Calculated properties

Within r2SCAN, Ca2Au7Ga2 in C2/m is found to have an interband ε2 (3 eV) of 6.0 and an interband ε2 (5 eV) of 5.5.
Within r2SCAN, Mn₃W₂Si in P6₃/mmc, no. 194 is found to have an interband ε2 (0.5 eV) of 107, an interband ε2 (0.75 eV) of 72, an interband ε2 (1 eV) of 44, an interband ε2 (1.25 eV) of 41, an interband ε2 (1.5 eV) of 36 and an interband ε2 (2 eV) of 30.
Within r2SCAN, Ti₂Mg₂CaO₇ in Cmc2₁, no. 36 is found to have a bulk modulus of 170 GPa.
Rh₄Mn₃Si in I4/mmm, no. 139 was studied in r2SCAN, where its nearest neighbours (Mn–Rh) equals 2.56 Å and its nearest neighbours (Rh–Si) equals 2.56 Å.